Na2Pd3Ge (0001) (space group R-3m)
functional: r²SCAN+rVV10
surface energy: 1.2 J/m^2

BaPt2Si2 (001) (space group I4/mmm)
functional: r2SCAN meta-GGA
surface energy: 0.8 J/m^2

Ir3P2 (211) (space group P-4m2)
functional: r2SCAN meta-GGA
surface energy: 1.6 J/m^2

ZrSn2S6 (0001) (space group P-31m)
functional: r²SCAN+rVV10
surface energy: 0.1 J/m^2

Ba3Rh7B6 (111) (space group F222)
functional: r2SCAN meta-GGA
surface energy: 1.1 J/m^2

AcNiGe2 (space group Pmmn), (012) surface, no spin
functional: r2SCAN meta-GGA
surface energy: 1.1 J/m^2

Ba2CaPd2 (space group P4/mbm), (310) surface
functional: r2SCAN meta-GGA
surface energy: 0.5 J/m^2

Th2S3 (100) (space group Pnma)
functional: DFT (PBE)
surface energy: 0.9 J/m^2

braggite PdPt3S4 (111)
functional: r²SCAN+rVV10
remark: may be polar
surface energy: 1.4 J/m^2

BaLu4Rh5 (001) (space group P4/mmm), another termination
functional: DFT (PBE)
surface energy: 1.1 J/m^2

La3Mg3Ni2Au (101) (space group Pnma), treated as non-magnetic
functional: r2SCAN meta-GGA
surface energy: 0.9 J/m^2

La2Pd2Cd (201) (space group P4/mbm)
functional: r²SCAN+rVV10
surface energy: 1.1 J/m^2

LiLaSn (space group F-43m), (110) surface
functional: DFT (PBE)
surface energy: 0.6 J/m^2

LaPt2Ge2 (space group P4/nmm), (101) surface
functional: r2SCAN meta-GGA
surface energy: 1.2 J/m^2

Mg3PdPt4 (space group Pbam), (010) surface
functional: r2SCAN meta-GGA
surface energy: 1.6 J/m^2

Ta2Be (110) (space group I4/mcm)
functional: r2SCAN meta-GGA
surface energy: 3.1 J/m^2

Hg2CdCl6 (0001) (space group P-31m)
functional: r²SCAN+rVV10
surface energy: 0.1 J/m^2

ScInS2 (0001) (space group P63/mmc)
functional: r²SCAN+rVV10
surface energy: 0.2 J/m^2

CeRh (space group Pm-3m), (110) surface
functional: DFT (PBE)
surface energy: 0.8 J/m^2

MgH2F4 (011) (space group Pnnm)
functional: r²SCAN+rVV10
surface energy: 0.5 J/m^2

Cu2HfBr6 (010) (space group C2/m)
functional: rev-vdW-DF2
surface energy: 0.1 J/m^2

LaPd2In (space group Fm-3m), (331) surface
functional: DFT (PBE)
surface energy: 0.8 J/m^2

K3Au5In (101) (space group Imma)
functional: r²SCAN+rVV10
surface energy: 0.6 J/m^2

Be2(BO3)(OH) (space group P21), (110) slab
functional: r²SCAN+rVV10
surface energy: 1.1 J/m^2